First-principles data

* Rh<sub>4</sub>MnLa<sub>2</sub>Ge<sub>3</sub> (P-4m2, no. 115), neutral vacancy on the lanthanum sublattice, 30-site supercell: DFT-r2SCAN (remark: not the ground state) mean outward shift of the defect site's first shell of neighbours -0.032 Å, largest shift of a host atom 0.172 Å
* Ca2AgAl7 (P4mm), Mg substituting for Ag, 1 in 4: DFT-HSE06 (remark: doubtful) substitution energy 0.9 eV
* Sc2Pd2Sn (R-3m): HSE12s density of states within about 0.4 eV of the Fermi level 0.214 states/eV per atom
* AlIrLa (Pnma, no. 62): DFT-r2SCAN lattice constant a 7.186 Å, lattice constant b 4.271 Å, lattice constant c 8.222 Å, density 9.427 g/cm³, mean distance to the nearest neighbour 2.723 Å, shortest distance between two atoms 2.594 Å
* (101) Sr<sub>2</sub>Sb<sub>2</sub>Te surface (I4/mmm, no. 139), t<sub>film</sub> = 8.3 Å: DFT-PBEsol surface energy 0.4 J/m2
* MnCu4In (P63mc), neutral In-on-Cu antisite (site 2 of 2), 36-atom cell, from the pure elements: MACE-MPA-0 (machine-learned potential) formation energy 0.9 eV
* Ni<sub>4</sub>MgCa<sub>2</sub>Sb<sub>3</sub> (P-4m2, no. 115), neutral magnesium interstitial, 30-site supercell: BEEF-vdW density of states within about 0.4 eV of the Fermi level 0.465 states/eV per atom
* (010) Mo<sub>3</sub>Zr<sub>2</sub>Si<sub>4</sub> surface (P2<sub>1</sub>/c, no. 14), t<sub>film</sub> = 13.4 Å: DFT-PBEsol work function 3.8 eV
* (10-11) InAg<sub>4</sub> surface (R-3m, no. 166), t<sub>film</sub> = 7.7 Å: HSEsol calculated band gap 0.0 eV
* Sc<sub>4</sub>PAsSb<sub>2</sub> (P2/m, no. 10), neutral arsenic on the phosphorus site, 32-site supercell: DFT-HSE06 density of states within about 0.4 eV of the Fermi level 0.136 states/eV per atom
* ZnHgCdS<sub>3</sub> (P2<sub>1</sub>, no. 4), indium substitutional on mercury, 1 in every 6 substituted: MACE-MPA-0 (machine-learned potential) substitution energy -0.8 eV
* KAuCl2 (C2/m), (100) facet, 8.1 Å film: WC (remark: doubtful: it includes the strain energy of another functional's geometry) surface energy 0.1 J/m2
* Sc6As2S (C2/m), (010) surface, 3.7 Å film: DFT-r2SCAN mean distance to the nearest neighbour 2.610 Å, distance between the film's outermost nuclei 2.480 Å, shortest distance between two atoms 2.533 Å
* Ti3VPdSi3 (Pm): DFT-HSE06 density of states within about 0.4 eV of the Fermi level 0.643 states/eV per atom
* (110) Mo<sub>2</sub>W<sub>3</sub>Nb surface (P4/mmm, no. 123), t<sub>film</sub> = 8.9 Å: SG4 work function 4.6 eV
* Hf2ZnC (R-3m), (11-20) surface, 6.5 Å film: DFT (LDA) work function 3.0 eV
* NiMg (P6<sub>3</sub>/mmc, no. 194), neutral magnesium on the nickel site, 36-site supercell: DFT (LDA) density of states within about 0.4 eV of the Fermi level 0.682 states/eV per atom
* MoHfAs (P-62m, no. 189): PET-OMat-S (machine-learned potential) elastic constant C44 113.9 GPa, Poisson's ratio (Hill average) 0.257, longitudinal speed of sound in a polycrystal 5.305 km/s, transverse speed of sound in a polycrystal 3.033 km/s, elastic Debye temperature 390.3 K
* (110) Al<sub>3</sub>FeSc<sub>4</sub> surface (P4/mmm, no. 123), t<sub>film</sub> = 11.3 Å: DFT (LDA) (remark: doubtful: it includes the strain energy of another functional's geometry) surface energy 1.7 J/m2
* HfNb2CN2 (I4mm), (100) surface, 9.4 Å film: HISS work function 3.4 eV
* TiHfSc<sub>3</sub>N<sub>4</sub> (C2/m, no. 12): DFT-HSE06 formation energy -1.8 eV/atom
* Rh<sub>2</sub>TiGe (I4/mmm, no. 139): DFT-r2SCAN density 9.623 g/cm³, mean distance to the nearest neighbour 2.673 Å, mean distance from Ge to its 12 nearest neighbours 2.715 Å
* Zn<sub>2</sub>NBr (Pna2<sub>1</sub>, no. 33): DFT-r2SCAN volume 18 Å³/atom
* ThCs<sub>2</sub>I<sub>6</sub> (P-3m1, no. 164): DFT-r2SCAN calculated widest gap near the Fermi level 3.436 eV, calculated gap between filled and empty levels 3.436 eV
* (100) CoRh<sub>2</sub>Fe surface (I-4m2, no. 119), t<sub>film</sub> = 7.3 Å: DFT-PBEsol calculated band gap 0.0 eV
* CoRh<sub>2</sub>Cr (I4/mmm, no. 139): DFT-HSE06 magnetic moment 1.4 μB/atom
* IrNaRbF<sub>6</sub> (P312, no. 149), neutral hydrogen interstitial, 27-site supercell: DFT (LDA) calculated widest gap near the Fermi level 2.057 eV, calculated gap between filled and empty levels 0.000 eV
* FePt3Ga (C2/c): TM magnetic moment 0.7 μB/atom
* PtY<sub>3</sub>Mg<sub>3</sub>Si<sub>2</sub> (P-62m, no. 189): OFR2 density of states within about 0.4 eV of the Fermi level 0.383 states/eV per atom
* CoZrGe (Pnma, no. 62): DFT-PBEsol volume 15 Å³/atom
* MgCu2SiS4 (Pmn21), Ir substituting for Mg, 1 in 4: DFT-r2SCAN calculated gap between filled and empty levels 0.323 eV
* RuPt (P4/mmm), (110) surface, 9.5 Å film: DFT-r2SCAN work function 5.3 eV